Task: estimate the DFT-r2SCAN result for Mn6Cu2LiTe9 [Pmmn, orthorhombic].
Answer: largest atomic moment 4.08 μB, magnetisation 0.00 T, size of the spin polarisation at Fermi level 0.00 % and lead of parallel spins over the best other order -78 meV per magnetic atom

Q: What does DD-r2SCANH give for aluminum oxyfluoride [Cmcm, orthorhombic]?
A: The calculated band gap is 9.77 eV.

Task: estimate the r2SCAN+rVV10 result for MgZn3Se4 [I-42m].
Answer: formation energy -0.97 eV per atom

Task: estimate the DFT-HSE06 result for GeOF2 [C2/c, monoclinic].
Answer: formation energy -2.07 eV per atom

Q: What does Boltzmann equation in r2SCAN give for lutetium monochloride [P-6m2, hexagonal] (temperature: 300) (remark: without scattering by electrons; metallic, and in good metals electrons carry most of the heat; the lattice part leaves out scattering by electrons, so may be too high)?
A: The mean lattice thermal conductivity in r2SCAN at 300 K is 3.3 W/(m K), the lattice thermal conductivity in its worst direction at 300 K by the Boltzmann equation in r2SCAN is 1.75 W/(m K) and the ratio of the best direction's lattice thermal conductivity to the worst's at 300 K by the Boltzmann equation in r2SCAN is 2.30.

Q: What does DD-r2SCANH with spin-orbit coupling give for Al3ZnGeN5 [P2221, orthorhombic]?
A: The calculated band gap is 4.55 eV.

Task: estimate the r2SCAN+U result for VTiLa2O6 [P21/c, monoclinic].
Answer: shear modulus 82 GPa and Young's modulus 212 GPa

Task: estimate the DFT-r2SCAN result for the Tl4Pd2Li3(01-11) surface [P-3m1, trigonal].
Answer: surface energy 0.53 J/m²

Task: estimate the DFT-r2SCAN result for TlCs2Ge3F9 [P1, triclinic] (remark: without LO-TO splitting).
Answer: highest zone-center phonon frequency 567 cm⁻¹

Task: estimate the r2SCAN+rVV10 result for hexagonal ZnIn2S4 [P-3m1].
Answer: bulk modulus 39 GPa

Q: What does r2SCAN+rVV10 give for Se11S [P2, monoclinic]?
A: The net magnetic moment is 0.00 μB per atom.

Task: estimate the DFT-PBEsol result for ordered PtHg0.25Zn0.75 [P4/mmm, tetragonal].
Answer: phonon-limited resistivity at 300 K along the best direction 3.05 μΩ cm, ratio of the highest to the lowest resistivity by direction 1.50, phonon-limited resistivity at 77 K by Ziman's formula 0.78 μΩ cm, rise of the phonon-limited resistivity with temperature at 300 K 0.347 % per K, Drude lifetime of the electrons at 300 K 25.8 fs and plasma energy in PBEsol 6.96 eV

Task: estimate the DFT-r2SCAN result for Sc3Hf3Os4Ir2 [P4/mmm].
Answer: plasma energy in r2SCAN 4.41 eV, resistivity at 300 K of a square wire 8 nm wide in r2SCAN 17.0 μΩ cm, phonon-limited resistivity at 77 K by Ziman's formula in r2SCAN 0.49 μΩ cm, Drude lifetime of the electrons at 300 K 78.7 fs, rise of the phonon-limited resistivity with temperature at 300 K in r2SCAN 0.368 % per K and ratio of the highest to the lowest resistivity by direction in r2SCAN 1.47

Q: What does DFT-HSE06 give for SnLu2S5 [Imm2, orthorhombic]?
A: The calculated band gap is 2.58 eV.

Task: estimate the DFT-r2SCAN result for Mg14Ti7O12N9 [P3m1].
Answer: width of the clear window above the lowest plasmon 0.50 eV, width of the hyperbolic range of photon energy 0.22 eV, chroma C* 17, lightness L* 33, redness a* 2 and yellowness b* -17

Q: What does DFT-r2SCAN give for the Rb3ScB2O6(3 3 1) surface [Fd-3m, cubic] (remark: perhaps lowered by a distortion)?
A: The surface energy is 0.59 J/m².

Q: What does DFT-HSE06 give for LaKSe2 [R-3m, rhombohedral]?
A: The calculated band gap is 2.99 eV.

Q: What does DFT-PBEsol give for Ti3SiB4 [P-6m2, hexagonal]?
A: The net magnetic moment is 0.00 μB per atom.

Q: What does a thermal average over PBEsol's bands (fitted to HSE06's) give for CaBiSbO6 [P312] (carriers: electrons)?
A: The electrons' conductivity mass on HSE06's bands is 0.464 mₑ.

Q: What does DFT-r2SCAN give for Sn3Co4Sb6S3 [R-3, rhombohedral]?
A: The volume is 21.3 Å³ per atom.

Q: What does DFT-HSE06 give for PtSr2As2 [Cmc21, orthorhombic]?
A: The calculated least direct gap is 1.52 eV.

Task: estimate the r2SCAN, from the optical spectrum result for CuPbOSe [P4/nmm, tetragonal].
Answer: plasma energy of the free electrons 2.78 eV

Q: What does DFT-r2SCAN give for VZr4Si3 [I4/mcm, tetragonal]?
A: The formation energy is -0.82 eV per atom.

Q: What does DFT-HSE06 give for MoB2S4 [P-6m2, hexagonal]?
A: The calculated least direct gap is 2.52 eV.

Q: What does DFT-HSE06 give for magnesium germanium phosphide [I-42d, tetragonal]?
A: The calculated band gap is 2.07 eV.
Experimentally, MgGeP2 (sphalerite, F-43m) has a band gap of 2.0 eV.

Task: estimate the DFT-r2SCAN result for CoCa2H6 [Fm-3m, cubic].
Answer: formation energy -0.58 eV per atom

Q: What does DFT-r2SCAN give for the IrRu7O16(1 0 0) surface [Immm, orthorhombic]?
A: The surface energy is 1.35 J/m².

Task: estimate the DFT-r2SCAN result for Al2GaC [P-3m1, trigonal].
Answer: volume 15.4 Å³ per atom

Q: What does DFT-r2SCAN give for ScSbTe [P4/nmm]?
A: The volume is 25.6 Å³ per atom.

Q: What does DFT-r2SCAN give for Mo4Ti3C7 [R3m, rhombohedral]?
A: The bulk modulus is 322 GPa.

Task: estimate the r2SCAN+rVV10 result for the InHgAgS3(1 0 0) surface [C2221, orthorhombic].
Answer: surface energy 0.29 J/m²

Q: What does DFT-r2SCAN give for MgNi3Ge2 [P6mm] (remark: the magnetic order is undecided)?
A: The largest atomic moment is 0.10 μB, the magnetisation is 0.04 T, the size of the spin polarisation at Fermi level is 21 % and the lead of parallel spins over the best other order is 1.1 meV per magnetic atom.